DFT results

PBEsol predicts that MgIn7 [Fm-3m, No. 225] (remark: doubtful) has a density of electronic states g(E) within roughly 0.2 eV on either side of the Fermi level of 0.328 states/eV per atom.
HSE06 predicts that RuCoCuAl [P4mm] (remark: doubtful: the run may have ended in a false, metastable or unconverged electronic or spin state) has a density of electronic states g(E) within roughly 0.2 eV on either side of the Fermi level of 0.366 states/eV per atom, a spin polarization near the Fermi level of -46.67 % and a maximum site-projected spin moment of 1.765 μ_B.
PBEsol predicts that tantalum monosulfide (TaS) [I4_1md, No. 109] has a density of electronic states g(E) within roughly 0.2 eV on either side of the Fermi level of 0.482 states/eV per atom, a mean Fermi speed of 5.242 10⁵ m/s, a Hill shear modulus of 104.2 GPa, a Young's modulus (Voigt–Reuss–Hill average) of 269.5 GPa, a C11 of 355.1 GPa and a C12 of 169.5 GPa.
rSCAN predicts that Nb2TiTa2C5 [R3m, No. 160] (at p = 4 GPa) has a density of electronic states g(E) within roughly 0.2 eV on either side of the Fermi level of 0.293 states/eV per atom.
PBEsol predicts that TaRuAgAl [F-43m, No. 216] has a density of electronic states g(E) within roughly 0.2 eV on either side of the Fermi level of 0.934 states/eV per atom and a mean Fermi speed of 2.589 10⁵ m/s.
r2SCAN gives Nb6FeAl2 [P-62m, No. 189] a density of electronic states g(E) within roughly 0.2 eV on either side of the Fermi level of 0.643 states/eV per atom.
PBEsol gives NiRhCu3 [Imm2] a density of electronic states g(E) within roughly 0.2 eV on either side of the Fermi level of 0.998 states/eV per atom.
PBEsol predicts that SrPdNiGa5 [Imm2] has a density of electronic states g(E) within roughly 0.2 eV on either side of the Fermi level of 0.296 states/eV per atom.
PBEsol gives TiNb2Ru4Al [R-3m, No. 166] (-1% (0001) biaxial strain) a density of electronic states g(E) within roughly 0.2 eV on either side of the Fermi level of 0.367 states/eV per atom, an elastic strain energy of 3.696 meV atom⁻¹ and a mean in-plane stress σ∥ (positive = tensile) of -4.240 GPa.
r2SCAN+D3(BJ) gives Nb3S4Se2 [P3m1] (on the lattice of Re3S4Se2) a density of electronic states g(E) within roughly 0.2 eV on either side of the Fermi level of 0.853 states/eV per atom.
optB86b-vdW predicts that L12 AuCu3 [Pm-3m] (+2.4% shear strain between [001] and [110]) has a density of electronic states g(E) within roughly 0.2 eV on either side of the Fermi level of 0.293 states/eV per atom and a mean Fermi speed of 8.657 10⁵ m/s.
rev-vdW-DF2 gives VFeNi2 [P4/mmm, No. 123] (+1% (001) biaxial strain) (remark: doubtful) a density of electronic states g(E) within roughly 0.2 eV on either side of the Fermi level of 0.834 states/eV per atom, a mean Fermi speed of 1.845 10⁵ m/s, a spin polarization near the Fermi level of -86.57 % and a maximum site-projected spin moment of 1.489 μ_B.
PBEsol predicts that Ni5TlAs [P4/mmm, No. 123] has a density of electronic states g(E) within roughly 0.2 eV on either side of the Fermi level of 0.264 states/eV per atom.
MN15-L gives La4O3 [I4/mmm, No. 139] a density of electronic states g(E) within roughly 0.2 eV on either side of the Fermi level of 0.624 states/eV per atom.
r2SCAN predicts that Nb3W2 [C2/m, No. 12] (lattice fixed to that of V3W2) has a density of electronic states g(E) within roughly 0.2 eV on either side of the Fermi level of 0.472 states/eV per atom, a Hill shear modulus of 137.3 GPa, a Young's modulus (Voigt–Reuss–Hill average) of 372.0 GPa, an isotropic Poisson ratio (VRH) of 0.355, a longitudinal sound velocity vl (polycrystalline) of 6.377 km s⁻¹ and a transverse wave speed cT in a polycrystalline solid of 3.022 km s⁻¹.
revTPSS predicts that La2Sb [I4/mmm, No. 139] has a density of electronic states g(E) within roughly 0.2 eV on either side of the Fermi level of 1.360 states/eV per atom.
HSEsol predicts that RuNi2Cu3 [Pm, No. 6] (+2% (010) biaxial strain) has a density of electronic states g(E) within roughly 0.2 eV on either side of the Fermi level of 0.499 states/eV per atom.
r2SCAN predicts that Ta3W2Mo3 [Immm, No. 71] has a density of electronic states g(E) within roughly 0.2 eV on either side of the Fermi level of 0.453 states/eV per atom.
r2SCAN gives GdCuSi [P6_3/mmc, No. 194] (-1.5% (10-10) biaxial strain) a density of electronic states g(E) within roughly 0.2 eV on either side of the Fermi level of 0.301 states/eV per atom, a spin polarization near the Fermi level of 61.78 % and a maximum site-projected spin moment of 6.823 μ_B.
AM05 gives rock salt tantalum monocarbide [Fm-3m, No. 225] (-2.4% (111) biaxial strain) a density of electronic states g(E) within roughly 0.2 eV on either side of the Fermi level of 0.300 states/eV per atom and a mean Fermi speed of 9.794 10⁵ m/s.
TASK gives MnAlSn [P4/nmm] a density of electronic states g(E) within roughly 0.2 eV on either side of the Fermi level of 0.433 states/eV per atom, a spin polarization near the Fermi level of -46.62 % and a maximum site-projected spin moment of 3.351 μ_B.
vdW-DF-cx gives Sc4PtNi2Ga [R-3m, No. 166] a density of electronic states g(E) within roughly 0.2 eV on either side of the Fermi level of 0.647 states/eV per atom.
SOGGA gives NbW2Mo4 [C2/m, No. 12] a density of electronic states g(E) within roughly 0.2 eV on either side of the Fermi level of 0.480 states/eV per atom.
PBEsol gives Ni2PtAl3 [P3m1, No. 156] (+1% (10-10) biaxial strain) a density of electronic states g(E) within roughly 0.2 eV on either side of the Fermi level of 0.505 states/eV per atom, an elastic strain energy of 1.865 meV atom⁻¹ and a mean in-plane stress σ∥ (positive = tensile) of 2.418 GPa.
WC predicts that CoRu2Sb [Fm-3m, No. 225] has a density of electronic states g(E) within roughly 0.2 eV on either side of the Fermi level of 1.040 states/eV per atom, a mean Fermi speed of 2.139 10⁵ m/s, a spin polarization near the Fermi level of -31.53 % and a maximum site-projected spin moment of 1.780 μ_B.
r2SCAN gives WSiC2 [P6_3mc, No. 186] a density of electronic states g(E) within roughly 0.2 eV on either side of the Fermi level of 0.423 states/eV per atom.
PBEsol+SOC predicts that face-centered cubic iridium has a density of electronic states g(E) within roughly 0.2 eV on either side of the Fermi level of 0.923 states/eV per atom and a mean Fermi speed of 7.358 10⁵ m/s.
HSE06 predicts that La2Al2Pb3Ge [P3m1, No. 156] (under uniaxial strain of +0.8% in the [11-20] direction) has a density of electronic states g(E) within roughly 0.2 eV on either side of the Fermi level of 0.419 states/eV per atom, an elastic strain energy of 0.356 meV atom⁻¹ and a tension-positive uniaxial stress of 0.474 GPa.
r2SCAN predicts that B2 IrAl [Pm-3m, No. 221] (under uniaxial strain of -0.75% in the [001] direction) (remark: doubtful: the average over energy may be far from the value at the Fermi level itself, and can even change the other way) has a density of electronic states g(E) within roughly 0.2 eV on either side of the Fermi level of 0.275 states/eV per atom.
LAK predicts that BaMg2LaFe [P4/mmm, No. 123] (+1% (001) biaxial strain) has a density of electronic states g(E) within roughly 0.2 eV on either side of the Fermi level of 0.801 states/eV per atom.
PBEsol gives Y2IrCo3 [R-3m, No. 166] (remark: doubtful: it relaxed to a cell whose proportions differ from the given one's by over 8%) a density of electronic states g(E) within roughly 0.2 eV on either side of the Fermi level of 1.225 states/eV per atom, a spin polarization near the Fermi level of -28.91 % and a maximum site-projected spin moment of 0.743 μ_B.
r2SCAN+D3(BJ) predicts that W2ReS4Se2 [Cm] has a density of electronic states g(E) within roughly 0.2 eV on either side of the Fermi level of 0.493 states/eV per atom.